formula & method & remark & reaction energy of formation from gaseous CH4 and gaseous H2 [eV] \\
\hline
CCHCHCHCHC on the (10-11) surface of ruthenium & RPBE//rev-vdW-DF2 & the same calculation in rev-vdW-DF2 missed its lab check & 6.45 \\